First-principles data

Crystal  Space group  Method  Result  experiment
MgCN2  #166  hybrid DFT (HSE06)  calculated direct gap Eg^dir 5.89 eV  -
ThTa2O7  #12  hybrid DFT (HSE06)  calculated direct gap Eg^dir 4.27 eV  -
CdBe4Te5  #82  HSEsol  calculated direct gap Eg^dir 3.19 eV; calculated Eg (with SOC) 2.41 eV; ρ 5.47 g/cm³; energy relative to the most stable decomposition products 25 meV/atom  -
Ge4SiS6  #9  hybrid DFT (HSE06)  calculated direct gap Eg^dir 2.33 eV  -
Tl2MgSiTe4  #121  hybrid DFT (HSE06)  calculated direct gap Eg^dir 1.15 eV  -
KSbO3  R-3  HSE06+D3  calculated direct gap Eg^dir 5.13 eV; calculated Eg (with SOC) 4.91 eV; ρ 4.66 g/cm³; energy relative to the most stable decomposition products 6 meV/atom  -
ordered Ge0.5Si0.5O2  #82  hybrid DFT (HSE06)  calculated direct gap Eg^dir 6.87 eV  -
BaZnF4  #36  hybrid DFT (HSE06)  calculated direct gap Eg^dir 7.16 eV  -
VF3  #167  hybrid DFT (HSE06)  calculated direct gap Eg^dir 2.88 eV  -
CsCuScS3  #63  hybrid DFT (HSE06)  calculated direct gap Eg^dir 0.66 eV  -
CaZn2As2  #164  hybrid DFT (HSE06)  calculated direct gap Eg^dir 1.23 eV; ρ 5.04 g/cm³; energy relative to the most stable decomposition products -99 meV/atom  density 5.06 g/cm³ (CaAl2Si2 type, X-ray density, X-ray diffraction)
Ba3SbBO3  P63/mmc  hybrid DFT (HSE06)  calculated direct gap Eg^dir 2.43 eV  -